| Compound | System | Method | Remark | Result |
|---|---|---|---|---|
| ZnO (P63mc) with Re on 2.78% of the Zn sites (1.2×10²¹ cm⁻³) | periodic array of neutral dopants, at the undoped r2SCAN lattice, site symmetry 1, no spin-orbit coupling | HSE06 on r2SCAN geometries | not checked against measurements; another form is close in energy, and other methods may prefer it | net magnetic moment per dopant 3 μB; atom-resolved magnetic moment M(Re) 2.32 μB; magnetic moment on the atoms neighboring Re 0.27 μB |
| α-Ga2O3 (R-3c) with Nb on 6.25% of the Ga sites (2.6×10²¹ cm⁻³) | periodic array of neutral dopants, at the undoped r2SCAN lattice, no spin-orbit coupling | DFT-r2SCAN | not checked against measurements; dopant states pin the Fermi level, so the carrier count is an estimate | net magnetic moment per dopant 1.93 μB; atom-resolved magnetic moment M(Nb) 1.45 μB; magnetic moment on the atoms neighboring Nb 0.06 μB |